Simulation summary

| crystal | symmetry | system | experiment | theory | result |
|---|---|---|---|---|---|
| Ta2Mo2C3 | C2/m | - | - | DFT (PBEsol) | volume 11.7 Å^3/atom |
| Hf3IrAu2Al3 | P31m | neutral Au vacancy, 27-atom cell | - | r2SCAN meta-GGA | mean outward displacement of first-shell atoms from the defect site 0.008 angstrom; greatest distance moved by any host atom 0.054 angstrom |
| Mg3La4Ag | P4/mmm | point defect Pd_Ag, 1/4 substitution | - | HSE06 hybrid DFT | substitutional energy -1.17 eV |
| PbO | P2_12_12_1 | - | PbO (litharge, P4/nmm): formation enthalpy = -217.3 kJ/mol (298 K) | DFT (PBEsol) | formation enthalpy -1.06 eV/atom |